According to DFT-PBEsol, the band of the Si-H stretch of SiH bonded to three Si (one mode per cell) at the reacting site after the step SnH4(g) → SnH3* + H* (at the two atoms of one dimer (bare Si and bare Si)) on (2×1) reconstruction of clean Si(001) (simulation cell of 2.4 nm²) (remark: the product may have lower forms) has a harmonic wavenumber of 2089 cm-1. At the DFT-r2SCAN level, an O atom (bonded to 2 In and 1 Zn; to 3 In and 1 Zn without the defect; 2.07 Å from the defect) at interstitial H (charge -1; as a hydroxyl; nearest metals In at 2.4 Å, In at 2.6 Å, Zn at 2.6 Å, In at 2.6 Å and In at 3.3 Å) in amorphous mixed oxide of indium, gallium and zinc in the atomic proportions 2:1:1 (remark: such values missed their lab check; a learned potential made the glass; it may ionize in a larger cell; metals trap two of the electrons, and in HSE06 such forms are almost never as stable as charge +1) shows a quadrupole coupling C_Q of ¹⁷O of 2.64 MHz and a field-gradient asymmetry η of 0.57. At the DFT-r2SCAN level, an O atom (bonded to 2 Ga and 2 Zn at 1.89 to 2.15 Å) in amorphous phase of InGaZnO4 (270 K/ps quench) (pristine structure from quench run 7) (remark: such values missed their lab check; a learned potential made the glass) shows a quadrupole coupling C_Q of ¹⁷O of -2.39 MHz and a field-gradient asymmetry η of 0.59. At the ωB97M-V//ωB97X-D3(BJ) level, the gas-phase ion-pair process e⁻ + VO(NH2) → VO⁺ + NH2⁻ + e⁻ (remark: not checked against measurements) shows a thermochemical threshold energy at 0 K of 9.96 eV. According to optB88-vdW//r²SCAN+rVV10, the reaction HfI4 → HfI3* + I* on amorphous HfO2 surface with an OH density of 6.7 nm⁻² (supercell area of 1.19 nm²) (remark: not checked against measurements; one patch of a glass that a learned potential made) has a reaction energy (from the separated reactants to the adsorbed products) of -2.29 eV. According to HSE06 on r²SCAN geometries, an In atom (bonded to 6 O; 3.24 Å from the defect) at an O vacancy holding one H (charge +1; as H on metal; the missing O was bonded to 3 In and 1 Ga; nearest metals In at 2.2 Å, In at 2.3 Å, Zn at 2.8 Å, In at 2.8 Å and Ga at 3.3 Å) in amorphous In-Ga-Zn oxide (In:Ga:Zn = 4:1:1) (remark: such values missed their lab check, which had only other elements; a learned potential made the glass) has a quadrupole coupling C_Q of ¹¹⁵In of -187 MHz. According to LAK + Boltzmann transport with a constant relaxation time, α-Ta2C (space group P-3m1) (r2SCAN structure) (remark: the same calculation in r2SCAN missed its lab check on Hall coefficients for a constant mean free path) has an ordinary weak-field Hall coefficient at 295 K (negative if electron-like) (field along a) of -21.3 ×10⁻¹⁰ m³/C, an ordinary weak-field Hall coefficient at 295 K (negative if electron-like) (field along c) of -14.3 ×10⁻¹⁰ m³/C and an ordinary weak-field Hall coefficient at 295 K (negative if electron-like) (averaged over directions) of -19.0 ×10⁻¹⁰ m³/C. According to r²SCAN+rVV10, the reaction N-H* + MoO2Cl2 → N-MoO2Cl* + HCl at a full inhibitor layer of butylamine (bound by BuNH2 → C4H11N*; 1.7 per nm²) on NH2/NH-terminated amorphous Si3N4 (4.3 NH2/nm², 4.3 NH/nm²) (supercell area of 1.16 nm²) (remark: not checked against measurements; its edge-sharing tetrahedra may be unusually reactive; one patch of a glass that a learned potential made; the separated products may be too high; the slab has a lower form) has a reaction energy (from the separated reactants to the separated products) of -0.25 eV. At the DFT-PBEsol level, HfO2 (polar orthorhombic, No. 29) doped with In and Nb on 3.12% and 3.12% of the cation sites respectively (no applied stress, one quasirandom Hf30InNbO64 supercell, single-domain homogeneous reversal by way of the T phase (P4_2/nmc)) (remark: not checked against measurements) shows a switching barrier of 73.6 meV per formula unit, an energy of the reversed state relative to the start, with the dopants left in place of -0.7 meV per formula unit and a spontaneous polarization (half the charge switched along c) of 54.3 μC/cm². At the ωB97M-V with measured sublimation enthalpies level, the reaction Ru(C2H5)Cp(CO)2(g) + 5 NH3(g) → Ru(s) + C2H4(g) + 5 HCN(g) + 2 CO(g) + 8 H2(g) (remark: this method missed its lab check) shows a reaction enthalpy at 298 K of 9.96 eV. At the r²SCAN+rVV10 level, bis(ethylbenzene)molybdenum adsorbed on a full inhibitor layer of acetic acid (bound by AcOH → C2H3O2* + ½ H2; 5.6 per nm²) on clean TiN(100) (supercell area of 1.78 nm²) shows a shortest distance from the molecule's Mo to an inhibitor's H of 3.18 Å, a height of the precursor's Mo above the undisturbed layer's top heavy atom of 3.0 Å and a net Bader charge of the adsorbed molecule of 0.07 e. According to DFT-HSE06, Au4KSn6 (space group Fddd, No. 70) (r2SCAN-relaxed structure, a < b < c) has a ballistic conductance per area (across the (001) plane) of 0.161 ×10¹⁵ S/m², a ballistic conductance per area (across the (100) plane) of 0.317 ×10¹⁵ S/m², a ballistic conductance per area (across the (010) plane) of 0.351 ×10¹⁵ S/m², a ballistic conductance per area (across the (110) plane) of 0.334 ×10¹⁵ S/m², a ballistic conductance per area (across the (101) plane) of 0.305 ×10¹⁵ S/m² and a ballistic conductance per area (across the (011) plane) of 0.336 ×10¹⁵ S/m². According to optB88-vdW//rev-vdW-DF2, the reaction Ti(CH3CH(CH3)O)(CH3C(CH3)O)* → Ti(CH3CH(CH3)O)* + CH3C(CH3)O* on Al-terminated Al3Ti(110) (remark: this method puts whole depositions too far uphill; the program warned about an electronic state) has a reaction energy (each species adsorbed separately) of 1.07 eV. According to scalar-relativistic r²SCAN, a pair of neutral W and Pt atoms in vacuum (pair potential normalized to the Coulomb repulsion of the bare nuclei, lowest electronic state obtained) (remark: not checked against measurements) has a screening function (1 Å apart) of 0.00357. At the transition-state theory on r²SCAN+rVV10 level, (cyclopentadienyl)trimethoxohafnium adsorbed on amorphous SiO2 surface with an OH density of 4.1 nm⁻² (supercell area of 1.45 nm²) (remark: not checked against measurements; one patch of a glass that a learned potential made; the slab has a lower form) shows a Arrhenius activation energy of molecular desorption (250 °C) of 1.36 eV, a log10 of the prefactor of molecular desorption in s⁻¹ (250 °C) of 22.1, a log10 of the rate constant of molecular desorption in s⁻¹ (150 °C) of 6.0, a log10 of the rate constant of molecular desorption in s⁻¹ (250 °C) of 9.1, a log10 of the rate constant of molecular desorption in s⁻¹ (350 °C) of 11.1 and a log10 of the rate constant of molecular desorption in s⁻¹ (450 °C) of 12.6. According to DFT-PBEsol, In2 on S-deficient monolayer MoS2 (freestanding, one S vacancy per 16 top S sites) (lowest-lying isomer found, unreacted with the support) (remark: the same calculation in r2SCAN+rVV10 missed its lab check; each separated part has a vacancy of its own; the flat form isn't level) has a binding energy per atom against isolated adatoms (positive if bound) of -0.12 eV and an energy to detach one atom as an isolated adatom of -0.24 eV. At the DFT-r2SCAN level, Ir at an interstitial site (Ir_{i}) in sapphire (Al2O3) (total spin moment of 0 μB in the -1 charge state and 1 μB in the -2 charge state) (remark: the same atoms are lower as another defect; such energies were too low in their lab check) shows a vertical photoionization energy (electron release from charge -2) of 3.55 eV and a vertical emission energy if radiative (hole capture at charge -2) of 3.60 eV. According to RPBE, SiC (space group P63mc) (4H polytype, in tension along [2-1-13], other stresses relaxed) has a true tensile stress (at 15% tensile strain) of 44.5 GPa, a true tensile stress (at 16.1% tensile strain) of 44.7 GPa, a true tensile stress (at 17.5% tensile strain) of 44.3 GPa and a true tensile stress (at 20% tensile strain) of 40.3 GPa. According to r²SCAN + Boltzmann transport, RuSb (space group Pnma, No. 62) (remark: this method missed its lab check; the mean free path is too short for Boltzmann transport to be reliable) has a phonon-limited resistivity at 373 K (along a) of 125 μΩ cm, a phonon-limited resistivity at 373 K (along b) of 44.7 μΩ cm, a phonon-limited resistivity at 373 K (along c) of 88.8 μΩ cm and a phonon-limited resistivity at 373 K (averaged over directions) of 72.1 μΩ cm. According to PBEsol + spin-orbit coupling + Landauer transport, the Σ9 (111)/(-1-15)[1-10] asymmetric tilt grain boundary in CsCl-type IrAl (remark: the same calculation in r2SCAN missed its lab check on pure metals' clean boundaries; may not be converged) has a specific resistance of 13.6 fΩ m², a mean electron reflection probability (incident from the (111) grain) of 80.7 %, a mean electron reflection probability (incident from the (-1-15) grain) of 81.1 % and a Landauer conductance per area of 0.05934 ×10¹⁵ S/m². At the ωB97M-V//ωB97X-D3(BJ) level, gaseous SiFCl (name: chlorofluorosilylene) shows a ground-state spin multiplicity of 1. According to scalar-relativistic Hartree-Fock, a pair of neutral Be and Pt atoms in vacuum (lowest electronic state found, unrestricted calculation) (remark: unlike r2SCAN's) has a net number of unpaired spins (0.3 Å apart) of 2 and a net number of unpaired spins (0.9 Å apart) of 2. At the harmonic transition-state theory on rev-vdW-DF2 level, the reaction SiClOH* → SiOH* + Cl* on Si-terminated hexagonal MoSi2(10-11) (remark: this method missed its lab check on barriers) shows a log10 of the forward rate constant in s⁻¹ (200 °C) of 9.5, a log10 of the forward rate constant in s⁻¹ (300 °C) of 10.3, a log10 of the forward rate constant in s⁻¹ (400 °C) of 10.8 and a log10 of the backward rate constant in s⁻¹ (300 °C, per site at unit coverages) of 7.2. According to DFT-r2SCAN, a Zn atom (bonded to 4 O; 2.10 Å from the defect) at an O vacancy holding one H (charge -1; as H on metal; the missing O was bonded to 4 Zn; nearest metals Zn at 1.6 Å, Zn at 1.8 Å, Zn at 1.9 Å, Zn at 2.1 Å and Zn at 2.9 Å) in amorphous Ga-Zn-O with Ga:Zn = 1:2 (remark: not checked against measurements; a learned potential made the glass; it may ionize in a larger cell; metals trap two of the electrons, and in HSE06 such forms are almost never as stable as charge +1; without the cell's charged background, about 0.2 eV higher per unit of positive charge; with the core hole its sign may differ) has an initial-state Zn 1s binding-energy shift (relative to its element's mean in the defect-free film) of 0.17 eV and an initial-state Zn 1s binding-energy shift (relative to the same atom without the defect) of 0.02 eV. At the LDA on r²SCAN+rVV10 geometries level, substitutional Sc on the Hf site with a paired O vacancy at the 180° domain boundary on the (010) plane in polar Pca2₁ Hf0.5Zr0.5O2 (Pbca-like wall with tetragonal mode reversed and polar layers in registry, layered cation order along c, q = +1, defect pair at (0, 0, 0) and (0.25, -0.25, 0.25) in the nonpolar parent cell, 3-fold coordinated O site, one pair per 53 Å² of wall, wall motion with O passing through the cation plane) (remark: not checked against measurements; uncorrected for its images' field, which can attract the wall) shows a barrier for the wall to step through the defect (easier direction) of 0.885 eV, a barrier for the wall to step through the defect (harder direction) of 0.970 eV, a highest overall climb for the wall to pass the defect (easier direction) of 0.966 eV and a highest overall climb for the wall to pass the defect (harder direction) of 0.970 eV. At the HSE06 on r²SCAN+rVV10 geometries level, rocksalt-structured AlN with 8.33% of its cation sites taken by Zn and 8.33% by Si (zero stress, one Al40Zn4Si4N48 special quasirandom structure (SQS)) (remark: this method missed its lab check) shows a computed band gap (counting any defect levels) of 4.88 eV. According to DFT-HSE06, a Si atom (bonded to 4 N at 1.74 to 1.81 Å; 5.2 Å into the amorphous Si3N4 from the interface) in a stack of Si3N4 on (1-100) GaN (remark: one small model of the interface) has an intrinsic-atomic-orbital (IAO) charge of Si (ground state) of 1.44 e. According to CCSD(T)//ωB97X-D3(BJ), dissociative electron attachment to gas-phase CrOBr2 yielding CrOBr⁻ + Br (remark: not checked against measurements; some of this molecule's thresholds have a large triples correction; spin-contaminated) has a thermochemical threshold energy at 0 K of 1.23 eV. At the DFT-HSE06 level, ZrO2:Al,V (6.25 and 6.25 cat%, respectively) in the monoclinic P21/c phase (zero stress, one Zr28Al2V2O64 special quasirandom structure (SQS)) shows a mean static permittivity (at fixed strain) of 21.2, a lowest principal static permittivity (at fixed strain) of 16.4, a middle principal static permittivity (at fixed strain) of 22.9 and a highest principal static permittivity (at fixed strain) of 24.4. At the DFT-r2SCAN level, TaN (space group P-6m2) (WC-type structure, under a constant hydrostatic pressure of 8 GPa, in tension along [0001], other stresses relaxed, stress and strain counted from the hydrostatic state) (remark: past the first instability in r2SCAN) shows a transverse strain (perpendicular to the load and to [2-1-10], at 32.5% tensile strain) of -2.5 %, a transverse strain (perpendicular to the load and to [2-1-10], at 35% tensile strain) of -2.6 % and a transverse strain (perpendicular to the load and to [2-1-10], at 37.5% tensile strain) of -2.9 %. At the optB88-vdW//r²SCAN+rVV10 level, the reaction HfCp(OMe)3 → Hf(C5H5)(OMe)2* + OMe* (HfCp(OMe)3 = (cyclopentadienyl)trimethoxohafnium) on W(110) (clean surface) (supercell area of 1.13 nm²) (remark: not checked against measurements) shows a reaction energy (from the separated reactants to the adsorbed products) of -3.42 eV. According to DFT-r2SCAN, Mg-doped InP (F-43m, 3.1×10²⁰ cm⁻³, 1.56% of In sites substituted) (periodic doping, neutral charge state, lattice vectors held at pristine r2SCAN+rVV10 values, SOC off) (remark: not checked against measurements) has a number of free holes per dopant of 1.